Calculated properties

[PBE0@PBE] cubic KCaZrNbO₆ (F4̄3m, cubic): computed smallest valence-to-conduction band gap at the same k-point = 5.007 eV